First-principles data

We ran DFT-r2SCAN on PuPt2Si2 (No. 129) (ε_biax = +1.5% in the (001) plane, all other strains zero) (remark: not the ground state) and found that its DOS near EF (about ±0.2 eV) is 0.672 states/eV per atom, its spin polarization ratio near the Fermi energy is 37.49 %, its maximum spin magnetic moment on a single atom is 5.002 Bohr magnetons, its strain energy is 7.615 meV per atom and its average in-plane normal stress (+ tensile, − compressive) is 4.533 GPa.
We ran DFT-r2SCAN on hcp indium metal and found that its DOS near EF (about ±0.2 eV) is 0.463 states/eV per atom and its average band velocity magnitude at EF is 13.97 10⁵ m/s.
We ran DFT-PBEsol on Sc2Nb2Fe2SiGe3 (No. 8) ((100)-plane biaxial strain: +0.75%) and found that its DOS near EF (about ±0.2 eV) is 0.713 states/eV per atom, its strain energy is 1.451 meV per atom and its average in-plane normal stress (+ tensile, − compressive) is 1.957 GPa.
We ran DFT-r2SCAN on CaPtGa6 (No. 123) ((001)-plane biaxial strain: +0.5%) and found that its DOS near EF (about ±0.2 eV) is 0.257 states/eV per atom.
When β-Sn (I41/amd) (+4.5% shear strain between [110] and [001]) is calculated with optB86b-vdW, the DOS near EF (about ±0.2 eV) is 0.492 states/eV per atom, the average band velocity magnitude at EF is 12.36 10⁵ m/s, the strain energy is 2.947 meV per atom and the shear component of the stress tensor is 0.852 GPa.
When Co2NiAgAl4 (No. 25) (in the Co2NiCuAl4 lattice) is calculated with DFT-r2SCAN, the DOS near EF (about ±0.2 eV) is 0.381 states/eV per atom, the G_VRH is 99.57 GPa, the VRH Young's modulus is 259.6 GPa, the νH is 0.304, the longitudinal sound velocity vl (polycrystalline) is 7.144 km s⁻¹ and the speed of sound (shear waves, polycrystal) is 3.792 km s⁻¹.
We ran LAK on SrHfSb (I4/mmm) and found that its DOS near EF (about ±0.2 eV) is 0.721 states/eV per atom.
We ran DFT-r2SCAN on Rh3Au (No. 65) and found that its DOS near EF (about ±0.2 eV) is 1.596 states/eV per atom and its average band velocity magnitude at EF is 3.255 10⁵ m/s.